{"formula": "Y4SbP2", "sg": "Cmcm, no. 63", "xc": "r2SCAN+rVV10", "nearest neighbours (Y–P) [Å]": 2.71, "nearest neighbours (Y–Sb) [Å]": 3.04}
{"formula": "Y12Zn6Sn", "sg": "Im-3, no. 204", "xc": "DFT-r2SCAN", "mean Bader basin volume (Y) [Å³]": 22.0, "mean Bader basin volume (Zn) [Å³]": 29.9, "mean Bader basin volume (Sn) [Å³]": 50.5}